Simulation summary

compound & space group & case & theory & result \\
\hline
D03 TaW$_{3}$ & - & - & PBEsol + spin-orbit coupling & unscreened plasma frequency 6.8 eV; square root of the mean-square Fermi velocity 0.84 ×10⁶ m/s; DOS at E$_{F}$ summed over both spin channels 0.41 per eV per atom; EPC constant λ 0.20; λ$_{tr}$ 0.21; phonon energy ħω where cumulative λ$_{tr}$(ω) reaches λ$_{tr}$/2 20 meV \\
LuZnPO & R$\bar{3}$m, rhombohedral & - & r²SCAN & u$_{rms}$ of O along c at 298 K 0.072 Å; root-mean-square displacement of oxygen perpendicular to the c axis at 298 K 0.080 Å \\
Ti3SeCl7 & P3 & at 600 K & r2SCAN+U+rVV10 & median free path ℓ of the phonons that carry heat 13 nm; thermal-conductivity-weighted median phonon group velocity 2.3 km s⁻¹; median heat-carrier lifetime 5.0 ps \\
ZnCrF6 & R-3 & - & r2SCAN+U & F$_{vib}$(50 K) 55 meV atom⁻¹; F$_{vib}$(100 K) 53 meV atom⁻¹; F$_{vib}$(200 K) 42 meV atom⁻¹; F$_{vib}$(298 K) 23 meV atom⁻¹; F$_{vib}$(600 K) -76 meV atom⁻¹; F$_{vib}$(1000 K) -263 meV atom⁻¹ \\